Simulation summary

Within r2SCAN with spin–orbit coupling, C₁₆H₁₂BrNO₅S (space group P-1, no. 2) is found to have a r2SCAN gap with the coupling of 2.72 eV.